DFT results

compound, space group, case, method, remark, result
cubic LiHfPdIn, No. 216, "temperature: 600, bands: hse06, carriers: holes, doping: 19", "strained cells' levels (r²SCAN, without spin-orbit coupling)", -, hole deformation potential 1.2 eV
orthorhombic Mg2VO3, No. 71, "temperature: 300, grain: 20", hybrid DFT (HSE06), -, "four-phonon scattering fraction for heat-carrying phonons at 300 K (BTE, HSE06) 6.6 %; Λ50 at 300 K (phonon BTE, HSE06) 54.4 nm"
cubic LiTl2CrF6, No. 225, -, DFT (r2SCAN), the magnetic order is undecided, "maximum local moment m_max 2.41 μ_B; magnetization 0.25 T; lowest energy among non-FM spin configurations, referenced to FM -1 meV per magnetic atom"
orthorhombic Hf3BN2, No. 71, (010) face, DFT (r2SCAN), -, work function 3.11 eV
tetragonal W4Si3O16, No. 81, -, r²SCAN+U, -, heat of formation -2.35 eV per atom
MgMnB4, Cmmm, -, DFT (r2SCAN), -, total magnetic moment per atom 0.00 μB per atom
tetragonal YTaPt2Sn2, No. 122, -, DFT (r2SCAN), -, crystallographic density Dx 11.37 g/cc; decomposition energy ΔEd (compound minus competing phases) -63 meV per atom; cohesive energy of the solid 5.92 eV per atom
Cs2HgSbCl6, Fm-3m, -, r²SCAN+rVV10, -, heat of formation -1.51 eV per atom